Relaxed structures from a DFT study of one Xe atom in amorphous SiBCN with 8% H (modelled as Si28B24N54C8H10)

They can include metastable forms, forms that only their symmetry keeps from distorting, and reference structures, such as a clean host or a free molecule. Many lattices were held, and may come from another functional. Learned potentials proposed many of the starting structures, and made any amorphous part.

A cell of the film with one added Xe (24 B, 8 C, 10 H, 54 N, 28 Si and 1 Xe atoms), relaxed in r2SCAN+rVV10:
125
Lattice="10.8707 -0.2289 -0.0519 -0.2231 10.5665 0.1916 -0.0563 0.1841 11.2328" pbc="T T T"
H 7.132 0.143 0.088
H 8.904 4.262 0.079
N 10.806 0.009 0.337
Si 4.986 7.101 0.445
N 2.232 1.041 0.617
N 3.301 4.311 0.622
H 2.544 3.647 0.722
Si 8.476 2.127 0.8
N 9.192 3.672 0.862
B 0.847 1.216 0.966
N 6.68 7.361 0.981
N 8.701 8.898 1.061
B 9.356 10.223 1.181
Si 5.674 2.996 1.525
N 3.858 6.819 1.643
N 8.998 0.742 1.713
N 6.958 1.942 1.667
N 4.171 10.141 1.698
Si 3.265 0.837 1.966
N 0.59 2.12 2.035
Si 3.919 5.12 2.043
B 9.303 4.272 2.181
Si 7.084 5.959 2.214
Si 7.57 8.445 2.328
N 4.322 2.189 2.501
C 5.779 4.617 2.463
N 8.681 5.481 2.555
Si 7.623 0.824 2.758
N 6.748 9.801 2.895
B 0.478 3.164 3.025
B 0.633 1.097 3.123
Si 5.046 9.667 3.123
N 10.047 3.543 3.19
Si 3.21 7.169 3.182
H 0.906 7.531 3.294
C 2.054 0.497 3.413
N 2.804 5.402 3.36
N 1.778 8.025 3.496
C 7.356 7.195 3.622
N 4.537 8.181 3.793
N 10.481 0.897 4.078
B 8.511 6.096 4.1
N 5.202 0.227 4.194
Si 4.747 1.838 4.194
N 7.904 1.777 4.191
B 2.317 1.862 4.313
Si 9.505 2.369 4.296
C 1.484 3.158 4.286
B 2.487 4.395 4.436
Si 6.222 4.506 4.423
Si 1.585 9.409 4.479
Si 5.834 7.407 4.625
N 9.75 6.621 4.849
N 5.217 5.839 4.879
N 7.821 4.988 4.977
H 10.399 5.839 4.973
N -0.038 9.484 5.132
B 0.108 0.326 5.26
N 3.392 1.777 5.286
C 5.762 2.895 5.282
H 5.056 10.329 5.295
B 7.098 2.021 5.406
N 3.268 4.505 5.619
B 0.659 2.561 5.677
B 4.035 5.757 5.665
N 10.171 2.83 5.837
Si 10.173 7.908 5.916
N 2.537 9.388 5.921
N 6.088 8.067 6.249
Si 2.841 0.468 6.282
C 0.98 1.12 6.391
B 7.943 5.14 6.447
Si 4.304 3.463 6.503
N 7.754 1.45 6.577
B 7.485 7.7 6.598
N 8.651 8.562 6.701
C 3.694 6.769 6.759
N 0.679 7.57 6.955
Si 2.388 8.016 7.015
Si 9.098 2.537 7.109
B 5.034 7.509 7.071
N 7.642 6.38 7.204
N 8.128 3.96 7.312
N 5.226 4.684 7.446
H 0.509 6.68 7.429
N 3.943 0.23 7.595
B 7.208 1.142 7.873
N 3.546 2.782 7.942
Si 0.347 0.75 8.145
B 4.286 5.736 8.083
Si 6.615 3.978 8.158
Si 8.585 9.257 8.312
Si 4.561 1.527 8.547
N 9.932 1.73 8.48
N 5.188 7.147 8.544
N 8.001 0.154 8.61
C 6.278 2.162 8.632
N 2.946 8.609 8.622
N 10.195 9.606 8.691
B 2.751 10.068 8.684
Si 6.974 6.663 8.8
H -0.034 9.05 8.842
B 2.943 3.688 8.92
N 1.826 0.306 9.052
N 3.394 5.052 9.208
B 8.772 1.238 9.289
B 4.159 8.111 9.256
N 6.959 5.097 9.513
N 7.779 8.082 9.468
N 2.043 2.977 9.788
N 4.181 0.892 10.14
B 6.72 2.433 10.116
Si 2.5 1.36 10.214
N 8.079 1.981 10.376
H 1.51 3.521 10.458
B 5.998 4.778 10.538
B 3.737 5.097 10.622
N 4.44 8.536 10.612
N 5.918 3.399 10.991
N 5.027 5.773 10.951
Xe 0.429 6.941 11.067
Si 7.427 8.715 11.062
N 6.361 10.076 11.169
H 0.093 10.292 11.213
Si 4.663 10.162 11.258

A cell of the film with one added Xe (24 B, 8 C, 10 H, 54 N, 28 Si and 1 Xe atoms), relaxed in r2SCAN+rVV10:
125
Lattice="10.8707 -0.2289 -0.0519 -0.2231 10.5665 0.1916 -0.0563 0.1841 11.2328" pbc="T T T"
H 0.423 9.881 0.382
Si 5.129 7.151 0.456
N 2.247 1.192 0.578
N 3.275 4.346 0.609
N 0.106 0.03 0.672
Si 8.533 1.992 0.707
N 9.235 3.558 0.731
H 2.516 3.687 0.721
B 0.866 1.22 1.012
N 6.622 7.36 1.239
Si 5.708 2.973 1.535
N 3.839 6.88 1.547
B 9.524 9.998 1.461
N 8.981 0.588 1.645
Si 9.965 7.059 1.617
N 7.075 2.011 1.708
N 9.093 8.615 1.738
N 4.07 10.121 1.67
Si 3.247 0.881 1.935
B 9.335 4.314 1.917
N 8.827 5.721 1.879
N 0.514 2.202 1.981
Si 3.947 5.189 1.966
Si 7.101 5.988 2.207
Si 7.502 8.386 2.351
N 4.361 2.172 2.476
C 5.836 4.61 2.48
Si 7.641 0.776 2.713
N 6.682 9.797 2.789
H 0.986 7.753 2.922
B 0.403 3.257 2.955
B 0.59 1.179 3.08
N 9.938 3.662 3.091
Si 3.212 7.215 3.096
Si 4.995 9.654 3.082
N 2.841 5.455 3.311
C 2.016 0.589 3.377
N 1.817 8.121 3.414
C 7.374 7.137 3.716
N 4.554 8.15 3.769
N 10.418 0.962 4
N 5.12 0.193 4.181
Si 4.72 1.822 4.166
N 7.863 1.754 4.172
Si 9.436 2.442 4.212
C 1.409 3.252 4.223
B 2.266 1.963 4.257
B 2.446 4.476 4.377
Si 6.183 4.508 4.398
Si 1.565 9.46 4.43
B 8.379 6.271 4.535
Si 5.809 7.379 4.652
N 5.191 5.813 4.935
N 7.799 4.996 5.01
N 9.697 6.627 5.006
N -0.072 9.532 5.058
B 0.053 0.379 5.172
N 3.341 1.875 5.241
C 5.726 2.9 5.245
H 10.274 5.799 5.173
H 4.871 10.275 5.273
B 7.036 1.999 5.383
B 0.577 2.614 5.612
N 3.18 4.564 5.601
B 3.971 5.791 5.687
N 10.082 2.875 5.765
N 2.524 9.448 5.862
Si 10.182 8.012 5.959
Si 2.74 0.528 6.206
C 0.904 1.163 6.299
N 6.08 8.035 6.271
Si 4.221 3.465 6.402
N 7.676 1.418 6.545
B 7.897 5.062 6.504
B 7.485 7.668 6.645
N 8.639 8.539 6.665
C 3.672 6.816 6.778
N 0.731 7.677 6.918
Si 2.431 8.137 7.044
Si 9.039 2.488 7.056
B 5.028 7.51 7.104
N 7.56 6.294 7.194
N 8.062 3.883 7.324
H 0.582 6.755 7.327
N 5.178 4.65 7.433
N 3.835 0.36 7.469
B 7.126 1.062 7.854
N 3.537 2.886 7.918
Si 0.252 0.715 8.048
B 4.272 5.78 8.113
Si 6.575 3.881 8.224
Si 4.5 1.554 8.449
N 9.874 1.683 8.374
Si 8.508 9.154 8.359
N 7.927 0.101 8.584
C 6.203 2.079 8.637
N 5.167 7.105 8.569
N 3.062 8.754 8.648
N 10.131 9.584 8.62
Si 6.957 6.624 8.843
B 2.835 10.273 8.838
B 2.918 3.768 8.912
H -0.084 9.068 8.89
N 1.678 0.398 8.974
B 8.742 1.199 9.245
N 3.408 5.101 9.229
N 7.803 7.962 9.3
B 4.245 8.196 9.277
N 6.904 5.012 9.52
N 1.989 3.069 9.744
Xe -0.141 5.91 9.706
N 3.866 0.624 9.858
Si 2.313 1.423 10.138
B 6.564 1.95 10.26
N 8.148 1.951 10.3
H 1.512 3.623 10.446
B 5.983 4.67 10.57
B 3.759 5.136 10.642
N 4.672 8.643 10.608
N 6.235 0.579 10.873
H 7.086 0.032 10.969
N 5.829 3.274 11.009
N 5.072 5.75 11.022
H 8.865 4.241 11.13
Si 4.575 10.268 11.223

A cell of the film with one added Xe (24 B, 8 C, 10 H, 54 N, 28 Si and 1 Xe atoms), relaxed in r2SCAN+rVV10:
125
Lattice="10.8707 -0.2289 -0.0519 -0.2231 10.5665 0.1916 -0.0563 0.1841 11.2328" pbc="T T T"
H 7.14 0.162 -0.018
N 10.823 -0.054 0.407
Si 4.971 7.086 0.503
N 2.237 1.007 0.665
N 9.511 3.418 0.691
N 3.281 4.304 0.671
Si 8.547 2.032 0.809
H 2.507 3.659 0.767
B 0.851 1.177 1.021
N 6.637 7.375 1.034
N 8.696 8.844 1.111
B 9.37 10.151 1.24
Si 5.708 2.968 1.577
N 7.029 1.951 1.704
N 3.847 6.798 1.7
N 9.017 0.668 1.771
N 4.178 10.12 1.75
B 9.363 4.168 1.945
Si 3.272 0.817 2.014
N 8.654 5.349 1.977
N 0.618 2.084 2.091
Si 3.911 5.097 2.096
Si 7.133 5.851 2.156
Si 7.532 8.397 2.346
N 4.349 2.154 2.539
C 5.765 4.586 2.512
Si 7.641 0.797 2.796
B 0.453 3.158 3.042
N 6.756 9.766 2.971
N 10.004 3.534 3.133
B 0.649 1.079 3.178
Si 3.209 7.151 3.234
Si 5.049 9.657 3.18
H 0.94 7.502 3.316
N 2.786 5.391 3.408
C 2.069 0.485 3.476
C 7.328 7.091 3.585
N 1.784 8.019 3.559
N 4.529 8.174 3.846
H 9.894 7.383 4.003
N 10.482 0.889 4.119
Si 4.753 1.829 4.237
N 7.903 1.774 4.223
N 5.196 0.214 4.257
Si 9.501 2.381 4.287
C 1.456 3.157 4.324
B 2.311 1.87 4.363
B 2.456 4.394 4.485
Si 6.193 4.516 4.452
B 8.35 6.274 4.458
Si 1.597 9.406 4.544
Si 5.819 7.37 4.64
N 9.635 6.851 4.839
N 5.173 5.824 4.907
N 7.78 5.099 5.107
N -0.024 9.491 5.21
B 0.108 0.342 5.311
N 3.393 1.793 5.335
C 5.769 2.902 5.316
B 7.095 2.008 5.436
H 5.033 10.314 5.357
B 0.635 2.573 5.709
N 3.237 4.498 5.674
B 4.005 5.746 5.715
N 10.139 2.834 5.848
N 2.54 9.388 5.984
Si 10.18 7.968 6.063
Si 2.834 0.479 6.332
N 6.118 7.998 6.276
C 0.968 1.136 6.442
Si 4.284 3.451 6.539
N 7.737 1.431 6.608
B 7.935 5.128 6.582
B 7.501 7.683 6.685
C 3.692 6.762 6.813
N 8.65 8.564 6.814
Si 9.083 2.513 7.131
B 5.05 7.474 7.116
N 0.677 7.584 7.051
Si 2.396 8.019 7.081
N 7.69 6.374 7.319
N 8.112 3.928 7.378
N 5.218 4.677 7.481
H 0.516 6.67 7.481
N 3.942 0.23 7.635
B 7.186 1.125 7.901
N 3.538 2.776 7.99
B 4.281 5.721 8.133
Si 0.339 0.751 8.197
Si 6.59 3.955 8.215
Si 8.576 9.246 8.414
N 9.905 1.715 8.509
N 7.971 0.132 8.639
Si 4.552 1.519 8.595
N 5.198 7.14 8.595
C 6.264 2.147 8.67
N 2.958 8.61 8.673
B 2.756 10.067 8.732
N 10.186 9.614 8.775
Si 6.977 6.645 8.894
B 2.936 3.678 8.972
H -0.042 9.071 8.99
N 1.824 0.301 9.092
B 8.744 1.211 9.313
N 3.393 5.041 9.26
B 4.162 8.102 9.309
N 7.782 8.062 9.545
N 6.941 5.066 9.565
N 2.037 2.963 9.84
N 4.176 0.869 10.183
B 6.702 2.402 10.162
Si 2.497 1.346 10.265
N 8.041 1.901 10.412
H 1.487 3.498 10.504
B 5.993 4.751 10.601
B 3.731 5.083 10.678
N 4.419 8.516 10.669
N 5.906 3.366 11.04
N 5.024 5.753 11.011
H 9.141 4.154 11.122
Xe 0.466 6.974 11.09
Si 7.41 8.692 11.123
N 6.355 10.058 11.204
Si 4.66 10.141 11.307
H 0.121 10.24 11.278

A cell of the film with one added Xe (24 B, 8 C, 10 H, 54 N, 28 Si and 1 Xe atoms), relaxed in r2SCAN+rVV10:
125
Lattice="10.8707 -0.2289 -0.0519 -0.2231 10.5665 0.1916 -0.0563 0.1841 11.2328" pbc="T T T"
H 7.175 0.161 -0.014
Si 4.98 7.075 0.414
N 0 0.077 0.493
N 2.262 1.011 0.586
N 9.55 3.399 0.647
N 3.287 4.292 0.564
H 2.519 3.642 0.661
Si 8.564 2.026 0.775
N 6.638 7.339 0.946
B 0.876 1.125 0.967
N 8.703 8.795 1.088
B 9.384 10.098 1.225
Si 5.709 2.944 1.502
N 3.846 6.775 1.599
N 9.007 0.633 1.71
N 7.032 1.935 1.651
N 4.19 10.103 1.674
Si 3.286 0.795 1.936
B 9.377 4.129 1.902
N 0.623 2.031 2.024
Si 3.927 5.07 1.991
N 8.675 5.313 1.953
Si 7.133 5.79 2.052
Si 7.493 8.345 2.266
C 5.767 4.549 2.421
N 4.352 2.13 2.468
Si 7.618 0.751 2.726
N 6.747 9.716 2.913
B 0.456 3.086 2.98
H 0.92 7.66 3.021
B 0.667 1.016 3.1
N 9.986 3.429 3.074
Si 3.193 7.118 3.122
Si 5.033 9.625 3.113
N 2.809 5.337 3.305
C 2.087 0.436 3.392
C 7.199 7.022 3.433
N 1.791 8.036 3.391
N 4.474 8.155 3.775
N 10.502 0.807 4.044
N 5.222 0.196 4.178
N 7.898 1.68 4.176
Si 4.76 1.804 4.167
Si 9.498 2.263 4.215
C 1.481 3.084 4.245
B 2.33 1.808 4.27
B 2.493 4.335 4.396
Si 6.188 4.49 4.369
B 8.111 6.368 4.458
Si 1.634 9.363 4.457
Si 5.764 7.344 4.556
H 8.763 8.256 4.62
N 5.15 5.787 4.807
N 7.764 5.121 5.056
N 0.012 9.429 5.145
B 0.141 0.288 5.245
N 3.4 1.745 5.25
C 5.784 2.875 5.245
Xe 0.241 5.742 5.157
N 8.82 7.42 5.211
H 5.095 10.301 5.279
B 7.099 1.963 5.386
B 0.645 2.477 5.644
N 3.259 4.464 5.599
B 4.003 5.727 5.637
N 10.138 2.71 5.77
N 2.59 9.358 5.889
N 6.225 7.954 6.126
Si 2.863 0.448 6.258
Si 10.18 8.187 6.277
C 0.982 1.064 6.399
Si 4.332 3.46 6.472
B 7.98 5.154 6.542
B 7.771 7.694 6.451
N 7.735 1.41 6.571
C 3.738 6.777 6.728
B 5.156 7.498 6.995
N 8.717 8.755 7.013
Si 9.087 2.489 7.07
Si 2.455 8.059 7.058
N 8.142 3.923 7.297
N 7.825 6.408 7.278
N 0.674 7.884 7.292
N 5.265 4.695 7.394
N 3.984 0.236 7.556
B 7.193 1.143 7.876
N 3.573 2.781 7.907
B 4.324 5.744 8.035
H 0.455 7.216 8.035
Si 6.628 3.973 8.148
Si 0.35 0.754 8.198
Si 4.584 1.53 8.52
N 9.922 1.747 8.461
N 5.274 7.169 8.49
C 6.283 2.181 8.619
N 3.039 8.63 8.621
Si 8.58 9.317 8.568
N 7.965 0.196 8.666
B 2.814 10.084 8.675
Si 7.048 6.669 8.8
B 2.962 3.687 8.876
N 1.874 0.303 9.024
N 10.168 9.722 9.019
N 3.411 5.055 9.155
B 4.255 8.118 9.222
B 8.761 1.268 9.291
H -0.057 9.19 9.261
N 6.968 5.085 9.492
N 7.803 8.061 9.556
N 2.066 2.965 9.747
N 4.213 0.87 10.109
B 6.718 2.428 10.111
Si 2.535 1.353 10.193
N 8.058 1.955 10.377
H 1.508 3.498 10.406
B 6.01 4.762 10.519
B 3.739 5.083 10.577
N 4.483 8.523 10.59
N 5.026 5.751 10.915
N 5.92 3.38 10.979
H 9.182 4.133 11.076
Si 7.412 8.673 11.099
Si 4.696 10.142 11.24
N 6.39 10.063 11.186
H 0.155 10.14 11.311

A cell of the film (24 B, 8 C, 10 H, 54 N and 28 Si atoms), relaxed in r2SCAN+rVV10:
124
Lattice="10.8707 -0.2289 -0.0519 -0.2231 10.5665 0.1916 -0.0563 0.1841 11.2328" pbc="T T T"
H 7.146 0.163 -0.021
N 10.826 -0.043 0.371
Si 4.977 7.092 0.47
N 2.242 1.013 0.632
N 3.275 4.317 0.636
N 9.503 3.436 0.665
H 2.503 3.671 0.735
Si 8.55 2.042 0.777
B 0.855 1.184 0.987
N 6.645 7.379 1.001
N 8.705 8.85 1.078
B 9.375 10.16 1.206
Si 5.712 2.974 1.545
N 9.021 0.677 1.737
N 7.031 1.956 1.671
N 3.849 6.808 1.664
N 4.184 10.127 1.717
B 9.372 4.182 1.922
Si 3.277 0.823 1.981
N 8.676 5.371 1.973
N 0.622 2.091 2.058
Si 3.914 5.106 2.06
Si 7.144 5.86 2.128
Si 7.541 8.403 2.316
N 4.352 2.161 2.507
C 5.773 4.593 2.477
Si 7.646 0.803 2.764
N 6.762 9.772 2.937
B 0.459 3.163 3.012
B 0.654 1.085 3.145
N 10.01 3.538 3.105
Si 5.055 9.662 3.147
Si 3.215 7.158 3.2
H 0.949 7.535 3.231
C 2.073 0.492 3.443
N 2.794 5.397 3.376
N 1.791 8.03 3.518
C 7.333 7.1 3.557
N 4.534 8.179 3.814
H 9.936 7.337 3.967
N 10.486 0.894 4.086
N 5.202 0.22 4.222
Si 4.756 1.834 4.204
N 7.907 1.779 4.192
B 2.315 1.875 4.33
Si 9.506 2.385 4.256
C 1.462 3.162 4.293
Si 6.197 4.52 4.42
B 8.356 6.274 4.422
B 2.463 4.399 4.452
Si 1.6 9.411 4.509
Si 5.824 7.376 4.609
N 9.644 6.84 4.814
N 5.178 5.829 4.876
N 7.783 5.1 5.073
N -0.021 9.494 5.174
B 0.112 0.345 5.277
N 3.398 1.796 5.303
C 5.773 2.906 5.284
H 5.043 10.321 5.323
B 7.099 2.013 5.404
N 3.242 4.503 5.642
B 0.639 2.575 5.678
B 4.01 5.751 5.682
N 10.145 2.837 5.817
N 2.544 9.391 5.949
Si 10.183 7.969 6.025
N 6.121 8.005 6.245
Si 2.838 0.481 6.299
C 0.972 1.136 6.41
Si 4.288 3.455 6.506
B 7.938 5.132 6.548
N 7.741 1.434 6.576
B 7.504 7.687 6.654
C 3.695 6.768 6.78
N 8.655 8.567 6.781
N 0.681 7.587 7.016
Si 2.398 8.023 7.048
Si 9.087 2.516 7.1
B 5.053 7.48 7.083
N 8.115 3.932 7.346
N 7.692 6.378 7.286
N 5.222 4.682 7.449
H 0.523 6.665 7.429
N 3.945 0.231 7.603
B 7.191 1.128 7.87
N 3.543 2.78 7.957
B 4.284 5.727 8.1
Si 0.343 0.752 8.166
Si 6.593 3.959 8.182
Si 8.581 9.248 8.381
N 9.911 1.718 8.478
N 7.977 0.136 8.607
Si 4.556 1.522 8.561
C 6.268 2.15 8.637
N 5.2 7.144 8.562
N 2.956 8.612 8.644
N 10.192 9.614 8.749
B 2.759 10.07 8.7
B 2.94 3.683 8.938
Si 6.979 6.649 8.861
H -0.036 9.069 8.953
N 1.828 0.306 9.061
N 3.392 5.048 9.225
B 8.749 1.215 9.282
B 4.165 8.107 9.278
N 6.943 5.071 9.533
N 7.786 8.065 9.513
N 2.042 2.967 9.807
B 6.706 2.406 10.129
N 4.181 0.874 10.15
Si 2.503 1.351 10.233
N 8.046 1.911 10.379
H 1.493 3.502 10.471
B 5.992 4.755 10.567
B 3.728 5.093 10.643
N 4.431 8.523 10.634
N 5.907 3.371 11.007
N 5.024 5.758 10.978
H 9.134 4.175 11.098
Si 7.416 8.696 11.091
N 6.362 10.064 11.175
H 0.122 10.253 11.238
Si 4.667 10.147 11.274

A cell of the film with one added Xe (24 B, 8 C, 10 H, 54 N, 28 Si and 1 Xe atoms), relaxed in r2SCAN+rVV10:
125
Lattice="10.9012 0.1096 -0.1954 0.1128 10.5023 0.195 -0.1975 0.1943 11.1791" pbc="T T T"
N 1.022 0.569 0.027
H 5.686 2.365 -0.05
B 7.38 7.02 0.01
B 2.408 1.198 0.051
N 7.607 3.696 0.14
N 5.047 3.896 0.09
Si 7.781 1.997 0.22
N 0.293 7.429 0.203
H 8.488 4.191 0.273
Si 3.383 3.739 0.436
B 9.871 7.221 0.587
N 10.83 3.052 0.68
B 1.653 7.579 0.736
Si 3.489 9.599 0.879
Si 9.958 1.512 0.979
N 2.733 2.271 0.988
N 7.065 6.032 1
Si 6.358 4.49 1.082
B 6.132 8.612 1.126
N 5.169 9.677 1.141
B 1.087 10.497 1.585
N 3.182 4.851 1.654
N 10.603 0.163 1.835
N 8.496 1.861 1.826
B 1.918 5.468 1.854
N 9.578 6.795 1.962
N 2.01 6.939 1.955
B 0.397 3.38 2.161
N 0.737 4.802 2.231
Si 7.875 6.779 2.308
N 6.95 8.251 2.284
C 2.495 10.341 2.313
Si 2.397 1.834 2.586
C 5.727 4.325 2.919
Si 10.682 5.937 3.036
H 6.938 8.927 3.044
Si 3.911 4.451 3.111
B 8.406 1.984 3.244
Si 10.636 0.787 3.439
C 0.643 2.305 3.366
N 3.472 2.744 3.555
Si 2.396 7.036 3.595
N 7.754 5.847 3.693
B 6.372 5.392 3.935
N 9.027 0.96 4.108
N 7.746 3.038 4.092
N 0.726 7.018 4.097
Si 2.835 9.934 4.051
Si 6.004 2.78 4.186
N 3.119 5.592 4.181
N 3.288 8.324 4.223
Si 8.488 4.496 4.489
C 10.28 4.672 4.464
N 1.161 10.27 4.637
N 6.306 1.041 4.701
N 3.773 0.333 4.928
H 3.987 8.076 4.921
B 3.412 3.053 4.986
H 9.453 7.08 5.042
B 7.866 0.792 5.141
Si 0.538 3.094 5.108
N 5.97 5.684 5.269
B 5.223 0.262 5.357
N 4.798 3.474 5.365
B 0.577 6.93 5.477
N 2.171 3.56 5.649
B 0.609 9.557 5.6
H 3.229 0.217 5.799
N 10.106 6.857 5.815
B 4.988 4.831 5.899
Si 2.642 5.251 5.862
B 9.93 5.318 5.924
N 8.303 5.122 6.187
N 1.671 6.639 6.312
N 10.8 2.118 6.38
N 7.807 8.024 6.408
C 8.195 0.356 6.55
Si 7.037 6.391 6.538
C 10.794 9.349 6.552
N 4.034 5.402 6.814
N 5.546 9.934 6.77
Si 9.944 0.593 6.868
Si 9.465 8.088 6.917
C 10.299 4.498 7.225
Si 7.21 9.522 7.259
B 8.758 4.367 7.397
B 10.746 3.031 7.554
B 1.6 6.62 7.733
H 2.453 0.741 7.756
N 2.697 10.229 7.91
N 6.3 6.167 8.003
Si 4.663 6.371 8.138
Si 4.392 9.658 8.084
Si 1.125 9.459 8.219
Xe 4.416 2.575 8.271
N 7.952 3.771 8.338
N 1.649 5.261 8.252
N 4.128 8.023 8.386
H 7.004 4.116 8.453
B 0.225 4.996 8.486
N 9.555 7.729 8.582
N 10.8 10.66 8.641
C 1.382 7.717 8.799
N 7.373 8.902 8.922
N -0.02 2.647 9.23
H 8.349 3.388 9.181
B 2.483 5.093 9.401
B 8.462 8.097 9.423
N 3.64 5.964 9.55
N 5.301 10.099 9.494
N 10.64 5.427 9.65
Si 3.032 7.615 9.681
Si 10.516 1.216 9.751
Si -0.048 7.051 9.769
B 6.271 9.057 9.8
H 5.051 4.348 10.306
N 2.042 4.191 10.409
Si 0.311 3.837 10.518
N 9.009 1.405 10.644
Si 4.938 0.448 10.734
N 3.24 0.637 10.683
N 8.542 7.56 10.814
N 6.179 8.222 10.979
N 6.041 1.659 11.07
N 2.607 8.423 11.198

A cell of the film with one added Xe (24 B, 8 C, 10 H, 54 N, 28 Si and 1 Xe atoms), relaxed in r2SCAN+rVV10:
125
Lattice="10.9012 0.1096 -0.1954 0.1128 10.5023 0.195 -0.1975 0.1943 11.1791" pbc="T T T"
B 2.511 1.227 0.004
N 5.083 3.887 0.032
N 7.642 3.627 0.079
Si 7.827 1.945 0.214
H 8.514 4.143 0.17
N 0.307 7.449 0.275
Si 3.443 3.766 0.444
B 9.881 7.229 0.642
B 1.67 7.607 0.792
N 0.032 2.972 0.919
N 7.18 5.923 0.865
Si 3.528 9.612 0.885
Si 9.99 1.605 1.023
N 2.888 2.27 0.978
Si 6.403 4.433 1.011
B 5.997 8.38 1.047
N 5.215 9.582 1.081
B 1.088 0.084 1.318
N 3.217 4.847 1.69
N 10.756 0.295 1.794
N 8.49 1.855 1.872
B 1.961 5.507 1.882
N 9.541 6.696 1.966
N 2.08 6.967 1.994
B 0.587 3.402 2.181
N 0.787 4.849 2.258
Si 7.828 6.578 2.301
N 6.535 7.8 2.279
C 2.593 10.38 2.314
Si 2.638 1.825 2.588
C 5.749 4.331 2.917
Si 3.95 4.52 3.146
Si 10.664 5.885 3.084
H 6.327 8.407 3.067
B 8.577 1.969 3.326
C 1.022 2.394 3.337
Si 0.08 0.848 3.553
N 3.737 2.709 3.646
Si 2.375 7.027 3.65
N 7.797 5.619 3.707
Xe 8.732 9.233 3.692
B 6.395 5.312 3.977
N 9.629 1.514 4.098
Si 5.694 2.746 4.127
N 0.702 6.984 4.131
Si 2.772 9.886 4.066
N 3.144 5.596 4.239
N 3.3 8.303 4.241
N 7.573 2.701 4.391
C 10.256 4.565 4.482
Si 8.463 4.266 4.598
N 1.151 10.21 4.619
N 5.949 1.067 4.707
N 3.571 0.316 5.01
H 3.914 8.08 5.021
Si 0.571 3.033 5.117
B 3.442 3.071 5.1
H 9.412 6.99 5.054
B 7.282 1.292 5.283
N 5.988 5.665 5.321
B 4.991 0.228 5.393
N 4.807 3.486 5.508
B 0.541 7.027 5.534
B 0.476 9.579 5.582
N 2.205 3.574 5.692
N 10.059 6.763 5.828
H 2.992 0.173 5.854
Si 2.633 5.261 5.925
B 9.949 5.251 5.949
B 4.997 4.828 5.98
C 8.012 0.472 6.325
N 8.301 4.956 6.279
N 1.652 6.641 6.349
Si 7.106 6.305 6.52
N 7.793 7.935 6.491
C 10.821 9.149 6.517
N 0.075 2.091 6.639
N 5.456 9.889 6.75
N 4.045 5.417 6.888
Si 9.484 8.013 6.948
Si 9.534 1.243 7.024
Si 7.179 9.549 7.165
B 8.924 4.005 7.317
C 10.375 4.517 7.277
H 7.57 2.429 7.601
N 8.549 2.695 7.664
H 2.427 0.809 7.784
B 0.108 2.998 7.82
B 1.583 6.695 7.77
N 2.633 10.29 7.945
N 6.268 6.111 8.032
Si 4.321 9.682 8.085
Si 4.569 6.396 8.195
Si 0.972 9.562 8.16
N 10.497 0.286 8.348
N 1.67 5.351 8.328
N 4.094 8.044 8.391
B 0.244 5.053 8.544
N 9.556 7.714 8.631
H 6.836 6.468 8.799
C 1.346 7.807 8.834
N 7.412 8.965 8.888
N 0.179 2.688 9.274
N 5.311 10.099 9.442
B 2.494 5.163 9.469
B 8.511 8.198 9.455
N 3.643 6.038 9.633
Si 10.573 1.268 9.738
N 10.653 5.455 9.713
Si 2.982 7.687 9.707
B 6.28 9.051 9.738
Si -0.033 7.084 9.83
H 5.109 4.247 10.233
N 2.082 4.248 10.46
Si 0.37 3.873 10.567
Si 4.999 0.396 10.713
N 3.329 0.638 10.67
N 9.094 1.447 10.682
N 8.568 7.683 10.867
N 6.162 8.125 10.869
N 6.091 1.612 11.019
H 5.532 2.499 11.047
N 0.94 0.795 11.126
B 7.237 7.207 11.164
N 2.605 8.457 11.232
